First-principles data

InAu3Sb2 (I4/mmm) by DFT (PBEsol) -> heat of formation -0.1 eV atom⁻¹
In3P2As (P6_3mc) by DFT (r2SCAN) -> calculated E_g^dir 0.674 eV